r2SCAN+rVV10 predicts that Bi2Ge3Se6 (space group R3m) has a shear modulus μ of 18.6 GPa, a modulus of elasticity of 46.9 GPa, a Poisson ratio of 0.26, a mass per unit volume of 6.52 g/cm^3, a bulk modulus B of 30.2 GPa and a universal anisotropy of 1.9.